First-principles data

Formula & Space group & System & Functional & Remark & Calculated smallest direct gap [eV] \\
\hline
Bi1 Sc1 Se3 (010) & P21/m & d_slab = 7.9 Å & HSE06 & - & 2.140 \\
NaLi4NBr2 & R-3m & (11-20) surface, 3.8 Å film & HSE06 & - & 2.062 \\
O6 Pt1 Sr1 W1 (11-20) & P312 & d_slab = 5.2 Å & r2SCAN & doubtful: a missing or small moment may come from starting with too little spin, or none & 0.153 \\
I1 N1 Th1 & P4/nmm & freestanding sheet, 1-layer & r²SCAN+D3(BJ) & - & 3.221 \\
Sr2CeO4 & Pbam & (010) surface, 10.3 Å film & HISS+SOC & - & 4.765 \\
C1 Ge3 Sn2 (11-20) & P3m1 & d_slab = 7.9 Å & optB88-vdW & doubtful: the gap is so narrow that the bands may be crossed or inverted & 0.057 \\
Pb3 Se1 Sn2 Te4 (110) & I4/mmm & d_slab = 12.6 Å & PBEsol & - & 0.396 \\
Ga1 In1 Se1 Te1 & P63mc & freestanding sheet, thickness of 3 layers & rVV10 & - & 0.530 \\
Pt1 S1 Se1 & P-3m1 & - & HSE06+D3(BJ) & - & 0.997 \\
Al1 O3 Sc1 & P21/m & - & PBEsol & - & 5.072 \\
Fr1 Li1 Po1 & P4/nmm & - & HSE06 & - & 1.906 \\
Cs2AgCl & Cmcm & (001) surface, 9.8 Å film & HISS & - & 0.385 \\